Computed values

compound  case  method  remark  result
PtCl2(CO)2 adsorbed on Si-terminated PtSi(011) (axes b < a < c) carrying 5.7 preadsorbed I per nm²  1.58 nm² surface supercell  RPBE//rev-vdW-DF2  the same calculation in rev-vdW-DF2 missed its lab check on clean surfaces; the surface itself rearranges; it may split as it lands  E_ad (negative = bound) 0.20 eV
all-amorphous SiO2-on-InGaZnO4 stack  In atom (bonded to 4 O at 2.00 to 2.47 Å and 1 N at 2.15 Å; bonded to the added N; 0.1 Å into the amorphous SiO2 from the interface) at an O vacancy with added N (charge 0; spin moment 1 μB; 1.3 Å into the amorphous InGaZnO4 from the interface) in a stack  HSE06 ΔSCF  atoms' shifts narrowly missed their lab check; one small model of the interface; the mean of any spin-split line  In 3d CLS vs. the same atom with the defect absent -0.07 eV
lone Ca atom on a substrate-free pristine 1T-ZrS2 single layer  -  RPBE on r2SCAN+rVV10 geometries  the same calculation in r2SCAN+rVV10 missed its lab check; may not be converged  energy at the penetration transition state, referenced to the free atom 0.85 eV
bare (10-10)-oriented AlN surface  ordered monolayer of the thiol C11H24S (R-SH → RS* + H*, R = undecyl, H* on a surface anion), packing density 2.59 molecules/nm², 2 per supercell  rev-vdW-DF2  not checked against measurements  SAM formation energy per molecule vs the unfunctionalized surface and gas-phase precursor (negative if exothermic) -3.85 eV; area-normalised energy of reaction between the uncoated substrate and the vapour (negative when exothermic) -10.0 eV/nm²
HfO2/SiO2 on Si0.75Ge0.25(001) strained to Si  Si atom (bonded to 4 O at 1.60 to 1.67 Å; 2.7 Å from the defect's centre; 2.4 Å into the amorphous SiO2 from the Si0.75Ge0.25/SiO2 interface at the channel's lower face) at interstitial H (charge +1; 2.8 Å into the amorphous SiO2 from the SiO2/HfO2 interface nearest the channel's lower face) in a stack  r2SCAN ΔSCF on HSE06 geometries  atoms' shifts narrowly missed their lab check; one small model of the interface; the alloy is an ordered stand-in; the frozen core made Si's shifts 12% too large in test molecules; includes this model's interface dipole  ΔE_B(Si 2p) with respect to the mean E_B inside the Si0.75Ge0.25 without the defect 4.99 eV
N on an interstitial site of the Al-terminated θ-CuAl2(001) / Ta-terminated WC-type TaN(0001) coincidence interface  area per solute 1.08 nm², supercell with 3:15 surface cells, rotation angle 15°, in-plane strains in TaN of 0.1% and -3.7%  r²SCAN  not checked against measurements; an idealized interface, with no sites tried inside the TaN  E_seg,min (bulk interstitial reference in CuAl2, negative = bound) -0.46 eV
cassiterite (tin dioxide)  Be_Sn center, charge state -2, off-center Be, free-carrier scattering neglected, defect concentration 1×10²⁰ cm⁻³, directionally averaged  r2SCAN + T-matrix and Boltzmann transport  this method missed its lab check on dopants that give free carriers; the defect's scattering is probably a little low  suppression of the phonon thermal conductivity at 300 K 41 %; defect contribution to the thermal resistivity at 300 K 15 m K/kW
α-quartz SiO2(0001) at a coverage of 9.7 F nm⁻²  etch step (*O)SiF3 + HF(g) + NH3(g) → *OH + NH3(g) + SiF4(g) (HF breaking the last Si-O back bond, with NH3 as the proton's relay; once the site has reacted with 1 HF), 1.44 nm² supercell  rev-vdW-DF2//r2SCAN+rVV10  r2SCAN+rVV10 missed its lab check on barriers; a barrierless path may exist  energy barrier measured from an intermediate state 0.76 eV; energy of the transition state with respect to the infinitely separated reactants -0.31 eV; reverse activation energy relative to the adsorbed products 0.99 eV; overall energy barrier (largest increase from any state to a subsequent one, including desorption) 1.11 eV